Calculated properties

hydroxylated monoclinic ZrO2(-111) surface (4.5 bridging OH/nm²), C atom (bonded to 2 H, C and Zn, and to Zr of the surface) of intact adsorbed ZnEt2, adsorbate coverage of 0.75 per nm²
functional: PBEsol ΔSCF on r²SCAN+rVV10 geometries
remark: its lab check passed, but had no case like this; a bond of the surface opens
core-level C 1s binding energy (from the vacuum level of the adsorbate-free surface, calibrated to one measured line): 288.38 eV

H/Si0.5Ge0.5(100)-(2×1) with two H per dimer, one on each atom, C atom (in C5H5Mg; bonded to H, 2 C and Mg; one of 5 alike) of the adsorbed product of the step Si-H* + MgCp2 → Si-Mg(C5H5)* + CpH, adsorbate coverage of 0.82 per nm²
functional: r²SCAN ΔSCF on r²SCAN+rVV10 geometries
remark: its lab check passed, but had no case like this; one random arrangement of the alloy; the product may have lower forms
core-level C 1s binding energy (from the vacuum level of the adsorbate-free surface, calibrated to one measured line): 289.45 eV

clean α-Al2O3(0001), C atom (bonded to 2 H and O, and to O of the surface) of intact adsorbed HCHO, adsorbate coverage of 0.73 per nm²
functional: r²SCAN ΔSCF on r²SCAN+rVV10 geometries
core-level C 1s binding energy (from the vacuum level of the adsorbate-free surface, calibrated to one measured line): 292.31 eV

bare Co(0001), C atom (in CO; bonded to O, and to 3 Co of the surface) of reacted COS (split into CO (on Co) and S (on Co)), coverage 1.19 per nm²
functional: RPBE ΔSCF on r²SCAN+rVV10 geometries
remark: its lab check passed, but had no case like this; other products may be lower
core-level C 1s binding energy (from the Fermi level, calibrated to one measured line): 285.13 eV

uncovered (111) face of iridium, C atom (in C7H9; bonded to H and 2 C, and to Ir of the surface; C-C 1.49 to 1.50 Å, C-surface Ir 2.12 Å) of the adsorbed product of the step Ru(EtCp)2 → Ru(EtCp)* + EtCp*, adsorbate coverage of 0.98 per nm²
functional: RPBE ΔSCF on r²SCAN+rVV10 geometries
remark: its lab check passed, but had no case like this; the product may have lower forms
core-level C 1s binding energy (from the Fermi level, calibrated to one measured line): 283.93 eV

fluorine-passivated Si(111) surface with one F per outermost Si atom, C atom (bonded to H, N and C; one of 2 alike) of intact adsorbed pyridine, adsorbate coverage of 0.87 per nm²
functional: HSE06 ΔSCF on r²SCAN+rVV10 geometries
remark: an idealized termination; less sure, as electrons probably drifted into a level that the hole pulls down
core-level C 1s binding energy (from the vacuum level of the adsorbate-free surface, calibrated to one measured line): 292.64 eV

bare W(110), C atom (in C2H4; bonded to 2 H and C, and to 2 W of the surface) of the adsorbed product of the step Et* → CH2=CH2* + H* (earlier: Et is adsorbed alone), coverage 0.88 per nm²
functional: r²SCAN ΔSCF on r²SCAN+rVV10 geometries
remark: its lab check passed, but had no case like this; the product may have lower forms
core-level C 1s binding energy (from the Fermi level, calibrated to one measured line): 284.13 eV

bare β-Si3N4(0001), C atom (bonded to 2 H and C, and to Si of the surface) of intact adsorbed GaEt3, coverage 0.67 per nm²
functional: PBEsol ΔSCF on r²SCAN+rVV10 geometries
remark: its lab check passed, but had no case like this; the surface is metastable, as it has a lower form; partly dissociated, with a bond stretched by over 18%; at best metastable, as a reacted form is lower
core-level C 1s binding energy (from the vacuum level of the adsorbate-free surface, calibrated to one measured line): 290.16 eV

hydroxylated (111)-oriented slab of bixbyite In2O3 with 3.4 bridged OH groups per nm², C atom (in C2H6Ga; bonded to 3 H and Ga; C-Ga 1.95 Å) of the adsorbed product of the step O-H* + GaMe3 → O-GaMe2* + CH4, adsorbate coverage of 0.56 per nm²
functional: PBEsol ΔSCF on r²SCAN+rVV10 geometries
remark: its lab check passed, but had no case like this; the product may have lower forms
core-level C 1s binding energy (from the vacuum level of the adsorbate-free surface, calibrated to one measured line): 287.80 eV

uncovered (110) face of tantalum, C atom (in C10H8Mg; bonded to H, 2 C and Mg; one of 5 alike) of reacted MgCp2 (split into C10H8Mg (on Ta) and 2 × H (on Ta)), adsorbate coverage of 0.81 per nm²
functional: PBEsol ΔSCF on r²SCAN+rVV10 geometries
remark: its lab check passed, but had no case like this; other products may be lower
core-level C 1s binding energy (from the Fermi level, calibrated to one measured line): 284.48 eV

clean In0.5Ga0.5As(110) slab, C atom (bonded to 3 H and C) of intact adsorbed EtSH, adsorbate coverage of 0.69 per nm²
functional: HSE06 ΔSCF on r²SCAN+rVV10 geometries
remark: its lab check passed, but had no case like this; the alloy is an ordered stand-in
core-level C 1s binding energy (from the vacuum level of the adsorbate-free surface, calibrated to one measured line): 290.20 eV

Ru(0001)-p(2×2)-O (θ = 1/4, hcp sites), C atom (bonded to 3 H and C; one of 3 alike) of intact adsorbed (3-aminopropyl)triethoxysilane, adsorbate coverage of 0.57 per nm²
functional: r²SCAN ΔSCF on r²SCAN+rVV10 geometries
remark: its lab check passed, but had no case like this; the hole is probably overscreened in this small cell; a charge-transfer final state, so the main line may lie higher
core-level C 1s binding energy (from the Fermi level, calibrated to one measured line): 286.09 eV

silanol-terminated SiO2 (α-cristobalite, (101) face) with 4.9 single ≡Si–OH sites per nm², C atom (in C5H15N2O3Sn; bonded to 3 H and O) of the adsorbed product of the step O-SnMe(NMe2)2* + O3 → O-Sn(NMe2)2(OOOMe)* (earlier: SnMe(NMe2)3 binds at O-H and loses NMe2 as HNMe2), adsorbate coverage of 0.61 per nm²
functional: HSE06 ΔSCF on r²SCAN+rVV10 geometries
remark: its lab check passed, but had no case like this; the product may have lower forms
core-level C 1s binding energy (from the vacuum level of the adsorbate-free surface, calibrated to one measured line): 292.02 eV

NiSi(010) (clean surface, Pnma indexing, b = shortest axis), C atom (bonded to N and 3 C; one of 2 alike) of intact adsorbed W(NtBu)2(NMe2)2, adsorbate coverage of 0.44 per nm²
functional: PBEsol ΔSCF on r²SCAN+rVV10 geometries
remark: its lab check passed, but had no case like this; the thin slab distorts; the surface is metastable, as it has a lower form; partly dissociated, with a bond stretched by over 18%
core-level C 1s binding energy (from the Fermi level, calibrated to one measured line): 286.21 eV

bare (001) surface of monoclinic HfO2, C atom (bonded to 3 H and Si, and to Hf of the surface) of intact adsorbed SiMe3(NHSiMe3), adsorbate coverage of 0.95 per nm²
functional: HSE06 ΔSCF on r²SCAN+rVV10 geometries
remark: its lab check passed, but had no case like this; the surface is metastable, as it has a lower form; at best metastable, as a reacted form is lower; a bond of the surface opens
core-level C 1s binding energy (from the vacuum level of the adsorbate-free surface, calibrated to one measured line): 290.60 eV

clean Ge(100)-p(2×2) with buckled dimers, C atom (in C8H13Pt; bonded to 3 C and Pt) of reacted Pt(MeCp)Me3 (split into C8H13Pt (on Ge) and CH3 (on Ge)), adsorbate coverage of 0.78 per nm²
functional: HSE06 ΔSCF on r²SCAN+rVV10 geometries
remark: its lab check passed, but had no case like this; other products may be lower
core-level C 1s binding energy (from the vacuum level of the adsorbate-free surface, calibrated to one measured line): 289.89 eV